Simulation summary

HSE06+rVV10 on r²SCAN+rVV10 geometries predicts that a single Cr atom on unsupported pristine monolayer hexagonal BN at 4% equibiaxial tensile strain (relaxed adsorbed position, 72 atoms per periodic cell of the sheet) has a HOMO energy relative to the vacuum level on the atom's side of -4.00 eV and a bottom empty electronic level, measured from the vacuum level on the side where the atom sits of -1.70 eV.
r²SCAN+rVV10 predicts that one copper atom on an unsupported, defect-free monolayer of 1H-MoSe2 (relaxed adsorbed position, 81 atoms per periodic cell of the sheet) has a HOMO energy relative to the vacuum level on the atom's side of -4.27 eV and a bottom empty electronic level, measured from the vacuum level on the side where the atom sits of -3.96 eV.
r²SCAN+rVV10 predicts that one Au atom on free-standing monolayer 1T-SnS2 with two S vacancies, one in each face and as close as they can be (where it lands, in a periodic sheet of 46 atoms) has a HOMO energy relative to the vacuum level on the atom's side of -5.51 eV and a bottom empty electronic level, measured from the vacuum level on the side where the atom sits of -5.26 eV.
HSE06+rVV10 on r²SCAN+rVV10 geometries predicts that one Pt atom on free-standing monolayer 1H-MoSe2 with one Mo vacancy (where it lands, in a periodic sheet of 80 atoms) has a HOMO energy relative to the vacuum level on the atom's side of -5.46 eV and a bottom empty electronic level, measured from the vacuum level on the side where the atom sits of -4.38 eV.
HSE06+rVV10 on r²SCAN+rVV10 geometries gives Y adatom on free-standing 1H-phase MoS2 monolayer with three missing S columns about a single ring (relaxed adsorbed position, 75 atoms per periodic cell of the sheet) a HOMO energy relative to the vacuum level on the atom's side of -5.59 eV and a bottom empty electronic level, measured from the vacuum level on the side where the atom sits of -4.63 eV.
HSE06+rVV10 on r²SCAN+rVV10 geometries gives isolated Ru atom on a suspended pristine GaSe monolayer (relaxed adsorbed position, 64 atoms per periodic cell of the sheet) a HOMO energy relative to the vacuum level on the atom's side of -4.65 eV and a bottom empty electronic level, measured from the vacuum level on the side where the atom sits of -3.45 eV.
r²SCAN+rVV10 predicts that one Li atom on suspended single-layer h-BN with a 21.8° tilt GB made of 5-7 rings, N-N bonded (adsorbed from above, 96-atom sheet supercell) (remark: the cell has a second, opposite boundary) has a HOMO energy relative to the vacuum level on the atom's side of -2.74 eV and a bottom empty electronic level, measured from the vacuum level on the side where the atom sits of -2.40 eV.
HSE06+rVV10 on r²SCAN+rVV10 geometries gives one Ag atom on free-standing pristine monolayer 1T-ZrS2 (where it lands, in a periodic sheet of 48 atoms) (remark: the spin state depends on the k-mesh) a HOMO energy relative to the vacuum level on the atom's side of -5.03 eV and a bottom empty electronic level, measured from the vacuum level on the side where the atom sits of -4.77 eV.